Q: What does r2SCAN with HSE06 band edges give for Zr on the Sc site in scandium sesquiselenide (No. 70) (site 16g at 0.12 0.12 0.04, in the growth that favours it most) (remark: further charges may be stable)?
A: The defect formation energy of the +1 charge state for E<sub>F</sub> at the valence band edge is -1.09 eV and the defect formation energy of the 0 charge state for E<sub>F</sub> at the valence band edge is 0.35 eV.

Q: What does r2SCAN with HSE06 band edges give for a Ca antisite on the In site in Ca<sub>3</sub>In<sub>2</sub>Si<sub>3</sub>O<sub>12</sub> garnet (in the growth that favours it most)?
A: The defect formation energy of the +1 charge state for E<sub>F</sub> at the valence band edge is 1.43 eV, the defect formation energy of the 0 charge state for E<sub>F</sub> at the valence band edge is 1.79 eV and the defect formation energy of the -1 charge state for E<sub>F</sub> at the valence band edge is 3.26 eV.

Q: What does r2SCAN with HSE06 band edges give for Mg on the La site in La<sub>3</sub>AlO<sub>6</sub> (No. 36) (site 8b at 0.19 0.39 0.04, in the growth that favours it most) (remark: further charges may be stable)?
A: The defect formation energy of the +1 charge state for E<sub>F</sub> at the valence band edge is 0.89 eV, the defect formation energy of the 0 charge state for E<sub>F</sub> at the valence band edge is 2.42 eV and the defect formation energy of the -1 charge state for E<sub>F</sub> at the valence band edge is 3.59 eV.

Q: What does r2SCAN+rVV10 with HSE06 band edges give for C on the P site in Sr<sub>2</sub>CaP<sub>2</sub> (No. 72) (in the growth that favours it most)?
A: The defect formation energy of the +3 charge state for E<sub>F</sub> at the valence band edge is 1.84 eV, the defect formation energy of the +2 charge state for E<sub>F</sub> at the valence band edge is 1.83 eV, the defect formation energy of the +1 charge state for E<sub>F</sub> at the valence band edge is 2.39 eV, the defect formation energy of the 0 charge state for E<sub>F</sub> at the valence band edge is 2.57 eV and the defect formation energy of the -1 charge state for E<sub>F</sub> at the valence band edge is 3.59 eV.

Q: What does r2SCAN with HSE06 band edges give for O on the Sb site in half-Heusler ScPtSb (in the growth that favours it most)?
A: The defect formation energy of the 0 charge state for E<sub>F</sub> at the valence band edge is 5.06 eV, the defect formation energy of the -1 charge state for E<sub>F</sub> at the valence band edge is 5.08 eV, the defect formation energy of the -2 charge state for E<sub>F</sub> at the valence band edge is 5.49 eV and the defect formation energy of the -3 charge state for E<sub>F</sub> at the valence band edge is 6.13 eV.

Task: estimate the r2SCAN+rVV10 with HSE06 band edges result for a Te antisite on the Zn site in ordered ZnTe<sub>0.5</sub>Se<sub>0.5</sub> (No. 156) (site 1b at 1/3 2/3 0.47, in the growth that favours it most).
Answer: defect formation energy of the +2 charge state for E<sub>F</sub> at the valence band edge 1.63 eV, defect formation energy of the +1 charge state for E<sub>F</sub> at the valence band edge 1.79 eV, defect formation energy of the 0 charge state for E<sub>F</sub> at the valence band edge 2.37 eV, defect formation energy of the -1 charge state for E<sub>F</sub> at the valence band edge 3.37 eV and defect formation energy of the -2 charge state for E<sub>F</sub> at the valence band edge 4.51 eV

Q: What does r2SCAN with HSE06 band edges give for interstitial La in LaVO4 (P21/c) (in the growth that favours it most)?
A: The defect formation energy of the +3 charge state for E<sub>F</sub> at the valence band edge is -6.24 eV, the defect formation energy of the +2 charge state for E<sub>F</sub> at the valence band edge is -2.86 eV, the defect formation energy of the +1 charge state for E<sub>F</sub> at the valence band edge is 0.61 eV and the defect formation energy of the 0 charge state for E<sub>F</sub> at the valence band edge is 4.40 eV.

Task: estimate the r2SCAN with HSE06 band edges result for F on O's site in AgZnPO4 (P21) (site 2a at 0.33 0.47 0.16, in equilibrium with the phases into which the crystal would decompose).
Answer: defect formation energy of the +1 charge state for E<sub>F</sub> at the valence band edge -0.51 eV and defect formation energy of the -1 charge state for E<sub>F</sub> at the valence band edge 5.79 eV